Sr2Th3Hf5N10 [C2/m] was studied in DFT (r2SCAN) (remark: with spin-orbit coupling), where its energy above the convex hull of competing phases equals 41 meV atom⁻¹.
The (10-12) facet of tantalum hemicarbide [P63mc] was studied in DFT-PBEsol, where its surface formation energy equals 3.35 J m-2.
tetragonal scheelite bismuth vanadate was studied in r2SCAN+rVV10, where its incompressibility equals 145 GPa. In the lab, BiVO4 (C2/c) shows a bulk modulus of 150 GPa.
Mg7Hg7ZnTcSe8S8 [Pm] was studied in r2SCAN+rVV10, where its heat of formation equals -0.77 eV per atom.
CrMn11P23N [P1] was studied in DFT (r2SCAN), where its heat of formation equals -0.37 eV per atom.
Within r2SCAN+rVV10, Zr2As [P4/nmm] is found to have a heat of formation of -0.78 eV per atom.
The (10-17) facet of NdCuO3 [R-3c] was studied in r2SCAN+U (remark: may be polar), where its surface formation energy equals 1.44 J m-2.
The (201) facet of MgTi3N4 [Cmmm] was studied in DFT (r2SCAN), where its ΔE_ads of undissociated CH4 at the r²SCAN level equals -0.10 eV.
Within r2SCAN+rVV10, Th2TeSe [R-3m] is found to have a mass per unit volume of 9.73 g/cm3, a cohesion energy of 5.94 eV per atom and a total DOS at the Fermi energy of 0.75 per eV per atom.
The (0001) surface of NiCu4Zn [P-6] was studied in DFT (r2SCAN), where its ΔE_ads of undissociated H2 at the r²SCAN level equals -0.39 eV.
W9Se6S11 [C2/m] was studied in r2SCAN+rVV10, where its mass per unit volume equals 8.16 g/cm3, its energy above the convex hull of competing phases equals 74 meV atom⁻¹ and its cohesion energy equals 5.55 eV per atom.
Within DFT (r2SCAN), lutetium oxyiodide [P4/nmm] is found to have a heat of formation of -2.91 eV per atom.
AgPtO(AsO4) [C2/c] was studied in r2SCANh, where its theoretical Eg equals 0.97 eV.
Within r2SCAN+rVV10, the (11-20) facet of RaBON [R-3c] (remark: about 2.1 eV more on a face of like energy; the crystal distorts in a learned potential) is found to have a semilocal IP of 1.64 eV and an electron affinity Eea calculated with a semilocal XC functional of -1.03 eV.
Within DFT-PBEsol, SrHf2N3 [P-3m1] is found to have a mass per unit volume of 10.35 g/cm3, an energy above the convex hull of competing phases of -19 meV atom⁻¹ and a total DOS at the Fermi energy of 0.20 per eV per atom.
Cu4ScO5 [I4/m] was studied in r2SCAN+rVV10, where its magnetic moment equals 0.30 μB per atom.
CaCd3Sb4O14 [R-3m] was studied in hybrid DFT (HSE06), where its theoretical Eg equals 2.32 eV.
Within r2SCAN+rVV10, TlAg3F6 [P21/c] is found to have a heat of formation of -1.51 eV per atom.
Within r2SCAN+U, CrVTeO6 [P42nm] is found to have a magnetic moment of 0.00 μB per atom.
Within DFT (r2SCAN), the (110) facet of ordered BeW0.5Mo0.5N2 [Pmn21] is found to have a surface formation energy of 2.44 J m-2.
Ti5Si3C [P63/mcm] (face: (0 0 1)) was studied in r2SCAN, with faces that a learned potential relaxed and DFT didn't, where its 5 nm particle formation energy from slabs optimized with a machine learning potential rather than DFT equals -0.606 eV per atom.
Within DFT (r2SCAN), USc6C6 [R-3] is found to have a theoretical Eg of 0.72 eV.
U2Co3Be [P63/mmc] was studied in DFT-PBEsol, where its mean atomic volume equals 12.8 Å3/atom.
Within DFT (r2SCAN), Li2In3Zr10N15 [C2] is found to have a theoretical Eg of 0.00 eV.